r2SCAN+rVV10 gives the reaction O-H* + Si(OEt)4 → O-Si(OEt)3* + EtOH (first ligand exchange) on hydroxylated α-cristobalite SiO₂(101) with 4.9 single silanols per nm² (1.63 nm² cell) a zero-point energy correction to the activation energy from the adsorbed state of -0.08 eV, a zero-point energy correction to the transition-state energy relative to the separated reactants of -0.08 eV, a zero-point vibrational energy (ZPVE) correction to the adsorption energy of the reactant before it reacts of 0.00 eV and a zero-point energy correction to the reaction energy from the separated reactants to the separated products of 0.00 eV. HSE06 predicts that an O vacancy with added N near the interface of amorphous Al2O3 on bixbyite In2O3(001) (4.7 Å into the bixbyite In2O3 from interface 1) (remark: one site in one model) has a spin-only total magnetic moment of the supercell, charge state 0 of 1 Bohr magnetons, a shortest interatomic distance from the N atom to a bonded neighbour, In, charge state 0 of 2.14 Å, an IAO charge on the nitrogen atom (q = 0) of -0.70 e and a largest Hirshfeld-projected spin on any one atom, an N atom, charge state 0 of 0.71 Bohr magnetons. rev-vdW-DF2 predicts that a 4-layer stack of InSe in AbbA BccB CbbC BccB stacking (sites lettered from the bottom, anions in capitals) (remark: not checked against measurements) has a cell parameter a (kept at the isolated-layer value) of 4.035 Å, an interlayer E_bind (per interface) of 15.63 meV Å⁻², a dipole potential step (upper vacuum relative to lower vacuum) of -8.5 mV and a P_2D (out of plane, positive upward) of -0.075 pC/m. HISS gives N on O's site in amorphous In-Ga-Zn oxide (In:Ga:Zn = 2:1:1) (at an O site originally bonded to Zn at 1.97 Å, In at 2.16 Å, In at 2.18 Å, In at 2.26 Å) (remark: a learned potential made the glass; not checked against measurements, and a related check on crystals missed; one site in one model) a V_O filling energy per ½N₂ (charge 0 vacant, -1 occupied, ε_F at the CBM, negative if energy is released) of -0.11 eV and a V_O filling energy per ½N₂ (charge +2 vacant, -1 occupied, ε_F at the CBM, negative if energy is released) of -0.38 eV. rev-vdW-DF2 gives Si_Se in free-standing monolayer 1T-PtSe₂ (remark: such values missed their lab check) a transition level ε(+1/0) measured from the VBM of -0.13 eV, a transition level ε(+1/0) measured down from the CBM of 1.44 eV, a vacuum-referenced (+1/0) charge transition level of -6.00 eV, a transition level ε(0/-1) measured from the VBM of 1.42 eV, a transition level ε(0/-1) measured down from the CBM of -0.12 eV and a vacuum-referenced (0/-1) charge transition level of -4.44 eV. r2SCAN+rVV10 on rescaled rev-vdW-DF2 geometries gives one W atom filling a single Co vacancy 0.7 Å beneath the Si-terminated (111) facet of CoSi₂ (remark: the same calculation in rev-vdW-DF2 missed its lab check on pure metals; the thin clean slab is slightly more stable with its upper planes slid) a W-on-Co substitutional formation energy E_form with chemical potentials from the elemental solids (Co ferromagnetic) of 2.03 eV and an impurity segregation energy, E(this site) − E(same site type 3.8 Å deep) of -0.43 eV. r2SCAN+rVV10//rev-vdW-DF2 gives the reaction Cu(iPr-amd)* → Cu(CH3CH(CH2)NC(CH3)NCH(CH3)CH3)* + H* on Al-terminated θ-CuAl2(001) precovered with 21.9 Cu per nm² (1.83 nm² cell, iPr-amd: N,N'-diisopropylacetamidinate) (remark: the same calculation in rev-vdW-DF2 missed its lab check on clean surfaces' barriers; the surface itself rearranges; counts from the reactant's rearranged layer; the top may be too high, as its layer is in a higher form than the reactant's; the layer is metastable) a transition-state energy relative to the gas-phase reactant of -4.14 eV. ωB97M-V//ωB97X-D3(BJ) predicts that the gas-phase dissociation SnH2(thf)⁻ (in loosely held pieces) → SnH2⁻ + THF (thf: tetrahydrofuran) (remark: not checked against measurements) has a D(0 K) of 0.30 eV. ωB97M-V//ωB97X-D3(BJ) gives the electron-induced heterolytic cleavage OCH₂CF₃ → CF₃CHO⁺ + H⁻ in the gas phase (parent molecule: 2,2,2-trifluoroethoxyl radical) (remark: not checked against measurements) a 0 K thermochemical limit for the reaction of 11.31 eV. transition-state theory with Eckart tunneling on r2SCAN-D4//ωB97X-D3(BJ) predicts that the gas-phase oxidative addition IrCl(CO)3 + H2 → IrH2Cl(CO)3 (remark: the same calculation in ωB97M-V missed its lab check on rates; may be far slower at low pressure) has a log10 k_HPL at 100 °C (k in cm³/molecule/s) of -18.7, a log10 k_HPL at 200 °C (k in cm³/molecule/s) of -17.3, a log10 k_HPL at 300 °C (k in cm³/molecule/s) of -16.3 and a log10 k_HPL at 400 °C (k in cm³/molecule/s) of -15.6. DD-r2SCAN gives a Fe substitutional on In in c-indium sesquioxide (on the In site with 6 O neighbours at a mean 2.19 Å, net spin 4 μB at charge +1 and 5 μB at charge 0) a ΔQ (+1/0) of 2.12 amu^½ Å and a maximum atomic displacement between charge states +1 and 0 of 0.14 Å. rev-vdW-DF2 predicts that the decomposition of SiClI₂* into SiI₂* and Cl* over Si/Ti-terminated TiSi₂(131) in the C54 phase (lattice constants ordered a < b < c) (remark: this method missed its lab check; no saddle, and the path may rise further) has an activation energy along the proposed path, from the adsorbed reactant of 0.07 eV. HSE06 predicts that an Al substitutional on Si in sinoite (disilicon dinitride oxide) (charge +1, spin 1, about C1 symmetry, nucleus: O with 2 Si at 1.60 to 1.64 Å, 2.65 Å from the atom with the most spin, mean of 2 alike) has a smallest-magnitude principal value of the ¹⁷O hyperfine tensor of -2.83 MHz, a ¹⁷O A-tensor eigenvalue of intermediate magnitude of -2.96 MHz, a ¹⁷O principal hyperfine coupling constant (largest in magnitude) of -10.7 MHz and an A_iso^core(¹⁷O) of 2.00 MHz. ωB97X-D3(BJ) gives gaseous InMe(NMe2) (name: (dimethylamido)(methyl)indium) an In partial atomic charge (Hirshfeld) of 0.39 e, a charge on the methyl ligand from Hirshfeld population analysis of -0.15 e, a dimethylamido ligand charge (Hirshfeld) of -0.24 e, a spin population (Hirshfeld) of the indium atom of 0.71, a methyl Hirshfeld spin population of 0.20 and a Hirshfeld spin population of the NMe2 group of 0.09. rev-vdW-DF2 gives the decomposition of surface-bound H₂O to surface-bound OH and H on Mo(110) with 6.2 coadsorbed Br atoms per nm² (1.12 nm² cell) (remark: not checked against measurements) a reaction energy with each species adsorbed separately of -1.14 eV. rev-vdW-DF2 gives the elementary step CHOH* → COH* + H* at the Si/Ti-terminated (0001) surface of Ti₅Si₃ (remark: the program warned about an electronic state; the saddle is mainly another motion than the bond's breaking) a r(C···H) of the scissile bond in the transition structure of 1.24 Å, an imaginary frequency of the transition state (magnitude, rigid slab) of 269 1/cm, a total net Bader charge of the adsorbed species in the TS geometry of -1.24 e and a ZPE correction to the forward barrier of -0.08 eV. RPBE//r2SCAN+rVV10 predicts that the reaction GeH4(g) → GeH3* + H* (dissociative adsorption; GeH3 goes to the Ge atom and H to the Si atom) at neighbouring atoms of two dimers in one row (bare Si and bare Ge) on clean Si(001)-(2×1) (2.36 nm² cell) (remark: not checked against measurements; a state with two lone dangling bonds may have a lower, spin-polarized form) has a ΔE_rxn from the separated reactants to the product of -1.11 eV. scalar-relativistic r2SCAN gives an isolated system of one neutral titanium atom and one neutral hafnium atom (lowest electronic state found, spin-unrestricted) a N_α − N_β at R = 0.3 Å of 0.00, a N_α − N_β at R = 0.35 Å of 0.00, a N_α − N_β at R = 0.4 Å of 0.00, a N_α − N_β at R = 0.45 Å of 0.00, a N_α − N_β at R = 0.5 Å of 0.00 and a N_α − N_β at R = 0.6 Å of 0.00. rev-vdW-DF2 gives NH₃ adsorbed on Rh(111) already carrying 3.0 CH₂CHCH₂ adsorbates per square nanometre (1.01 nm² cell) a net Bader charge of the adsorbate of 0.18 e, an adsorption-induced work function shift Δφ of -0.41 eV and a highest-frequency harmonic mode of the adsorbate of 3456 1/cm. scalar-relativistic MP2 predicts that an isolated system of one neutral boron atom and one neutral vanadium atom (lowest electronic state found, relative to the separate atoms) (remark: not checked against measurements) has an interaction potential at an internuclear distance of 0.1 Å of 8465.9 eV, an interaction potential at an internuclear distance of 0.125 Å of 5946.4 eV, an interaction potential at an internuclear distance of 0.15 Å of 4387.2 eV, an interaction potential at an internuclear distance of 0.2 Å of 2588.4 eV, an interaction potential at an internuclear distance of 0.25 Å of 1622.1 eV and an interaction potential at an internuclear distance of 0.3 Å of 1065.8 eV. r2SCAN-D4//ωB97X-D3(BJ) gives Br⁺ fragment ion production via e⁻ + TaClBr₃ → TaClBr₂ + Br⁺ + 2e⁻ in the gas phase (remark: not checked against measurements; a ground state's spin is unsure) a 0 K thermochemical limit for the reaction of 15.72 eV. r2SCAN gives an O atom (neighbours Ga at 1.85 Å (which has 3 O), In at 2.19 Å (5 O), In at 2.20 Å (6 O); 3.21 Å from the defect) at an O vacancy (charge +1; the missing O was bonded to 1 Ga and 3 Zn; nearest metals Ga at 1.9 Å, Zn at 2.1 Å, Zn at 2.8 Å, Zn at 3.1 Å and Ga at 3.3 Å) in a-InGaZnO₄ cooled at a rate of 3 × 10¹² K/s (remark: a learned potential made the glass; it may ionize in a larger cell; this form is never the stable one in HSE06) a s-like net spin within the atom's PAW radius of 0.004 electrons and an on-site p spin magnetisation within the PAW radius of 0.052 electrons. PBEsol predicts that Au₃Y [Pmmn] (r2SCAN structure, axes a < c < b) has a ballistic-limit conductance per cross-sectional area, current crossing the (001) plane of 0.382 ×10¹⁵ S/m², a ballistic-limit conductance per cross-sectional area, current crossing the (100) plane of 0.456 ×10¹⁵ S/m², a ballistic-limit conductance per cross-sectional area, current crossing the (010) plane of 0.513 ×10¹⁵ S/m², a ballistic-limit conductance per cross-sectional area, current crossing the (110) plane of 0.476 ×10¹⁵ S/m², a ballistic-limit conductance per cross-sectional area, current crossing the (101) plane of 0.442 ×10¹⁵ S/m² and a ballistic-limit conductance per cross-sectional area, current crossing the (011) plane of 0.464 ×10¹⁵ S/m². PBEsol predicts that polar orthorhombic (Pca21) Hf0.5Zr0.5O2 with V on 12.5% of the cation sites and compensating vacancies on 3.12% of the cation sites (stress-free, one quasi-random Zr14Hf13V4O64 cell) (remark: not checked against measurements) has a mean electronic dielectric constant of 5.64.